At the r2SCAN+rVV10 level, BiInSe (Pnma) shows a magnetic moment of 0.00 μB per atom.